We ran r²SCAN on ZrWSi (space group Pnma) and found that its volume is 16.8 Å³/atom.
We ran r²SCAN on LiPb2NiO6 (space group P1) and found that its volume is 11.6 Å³/atom.